{"compound": "cubic ZnO (110) slab model (rock salt, Fm-3m, 7 cation layers, no substrate)", "system": "adsorbate-free", "method": "r2SCAN+rVV10", "remark": "not checked against measurements; it may have no barrier to the lower form; only metastable", "surface stress along the cell's 3.01 Å edge (positive if tensile) [N/m]": -2.39, "surface stress perpendicular to the cell's 3.01 Å edge (positive if tensile) [N/m]": 6.94, "magnitude of the shear surface stress along the cell's 3.01 Å edge [N/m]": 0.01}